RbTbCdTe3 (Cmcm)
functional: r2SCAN+rVV10
K/G: 1.67
speed of sound (longitudinal): 2.64 km/s
shear wave velocity: 1.53 km/s
average sound velocity: 1.69 km/s
Debye characteristic temperature: 154 K
theoretical minimum κ_L: 0.30 W/(m K)